| compound | space group | case | theory | remark | result |
|---|---|---|---|---|---|
| (102) GaInAg2Se4 surface | I-4, tetragonal | terminated by Se over Ag2InGaSe2, from the bulk band edges | r2SCAN+rVV10 | - | electron affinity 5.1 eV |
| SrBa5O6 | C2/m, monoclinic | O interstitial (O_{i}), in the growth that favours it most | r2SCAN with HSE06 band edges | further charges may be stable | E_f(q = 0, EF = E_VBM) 0.75 eV; E_f(q = -1, EF = E_VBM) 3.52 eV; E_f(q = -2, EF = E_VBM) 5.16 eV |
| BiCuF6 | R-3 | (01-12) surface, ending in F over 2 F | r2SCAN | - | surface energy per unit area 0.4 J/m² |
| (101) ThGeSe surface | I4/mmm, tetragonal | terminated by half a layer of Ge over Se | r2SCAN | - | out-of-plane displacement of outer germanium atoms (positive away from the slab centre) -0.10 angstrom |
| Cu3GeO10P2 | P21/m, monoclinic | neutral P-site vacancy (V_{P}), site 2e at 0.5 0.25 0.13, P-rich | r2SCAN | - | formation energy E_f 11.5 eV |
| (101) YPS surface | Pnma, orthorhombic | terminated by Y over Y and S | r2SCAN | - | energy of occupied surface states above the valence band maximum 0.16 eV; isotropic part of the surface stress tensor (positive for tension) 0.9 N/m |
| ScBiTe3 | R3m, rhombohedral | Te antisite on the Bi site (Te_{Bi}) | r2SCAN+rVV10 with HSE06 band edges | further charges may be stable | free-to-bound emission linewidth at 300 K (hole capture in charge state -2) 0.31 eV |
| Au8Sr3Ge3 | Pnnm, orthorhombic | - | r2SCAN | - | heat of formation -0.5 eV/atom |